{"formula": "diamond-cubic Ge", "sg": "#227", "case": "Cu(Ge) center, experimental lattice parameters, q = 0, S = 1/2, approximately Cs symmetry", "xc": "r²SCAN on HSE06 geometries", "remark": "probably depends on the cell's size; sensitive to the k-mesh", "total copper spin population [electrons]": 0.13, "total germanium spin population [electrons]": 0.87}